Computed values

With r²SCAN+rVV10, we obtain for monoclinic C₂H₄N₄O [P2₁/c, No. 14] a H–N nearest-neighbor distance of 1.02 angstrom, a C–H nearest-neighbor distance of 1.10 angstrom, a shortest N–N distance of 1.13 angstrom and a C–O nearest-neighbor distance of 1.24 angstrom. Calculations on K2BaZn2S4 [C2/m] with r²SCAN+rVV10 yield a Zn–S nearest-neighbor distance of 2.27 angstrom, a Ba–S nearest-neighbor distance of 3.09 angstrom and a K–S nearest-neighbor distance of 3.24 angstrom. Calculations on orthorhombic Cu₅GaSe₆ [Fmm2, No. 42] with r2SCAN yield a Cu–Se nearest-neighbor distance of 2.34 angstrom and a Ga–Se nearest-neighbor distance of 2.42 angstrom. Calculations on monoclinic CrFe₂As₆ [P2/m, No. 10] with r2SCAN yield a Fe–As nearest-neighbor distance of 2.36 angstrom and a Cr–As nearest-neighbor distance of 2.48 angstrom.